{"formula": "TiPtSi", "sg": "#119", "case": "neutral platinum on the titanium site, 24-atom supercell, -0.8% in-plane biaxial strain, (001)-oriented in the ordered crystal's frame", "xc": "DFT-PBE", "remark": "doubtful: the moment doesn't fit the electron count, so bands are partly filled on this k-mesh", "calculated HOMO-LUMO energy gap ΔEHL [eV]": 0.000}
{"formula": "LiAuS", "sg": "#70", "case": "substitutional bismuth impurity at the sulfur site, substitution level 1/8", "xc": "PW91", "calculated HOMO-LUMO energy gap ΔEHL [eV]": 0.000}
{"formula": "In2GaSbAs2", "sg": "#156", "case": "neutral arsenic on the antimony site, 24-site supercell", "xc": "DFT-PBE", "calculated HOMO-LUMO energy gap ΔEHL [eV]": 0.000}
{"formula": "ordered Ge0.4Si0.6", "sg": "#166", "case": "neutral interstitial fluorine atom, 30-site supercell", "xc": "DFT (LDA)", "calculated HOMO-LUMO energy gap ΔEHL [eV]": 0.000}